DFT results

HSE06 hybrid DFT gives LaMgAsO (space group P4/nmm, #129) a formation energy of -2.16 eV per atom.
r2SCAN+rVV10 predicts that KSbSe2 (space group Cc) has a formation energy of -0.78 eV per atom.
r2SCANh gives FeCrWO6 (space group P312, #149) a formation energy of -2.18 eV per atom.
r2SCAN+rVV10 gives Lu2TeS2 (space group Immm, #71) a formation energy of -2.06 eV per atom.
r2SCAN+rVV10 predicts that Al3Sb4 (space group R3m, #160) has a formation energy of -0.17 eV per atom.
r2SCAN+rVV10 predicts that LiIrSe2 (space group P-3m1, #164) has a formation energy of -0.75 eV per atom.
r2SCAN+rVV10 predicts that CsAg3Hg2SnAs4Se12 (space group P-42c, #112) has a formation energy of -0.18 eV per atom.
r2SCAN meta-GGA gives BaBi3O4SeI (space group C2/m, #12) a formation energy of -1.45 eV per atom.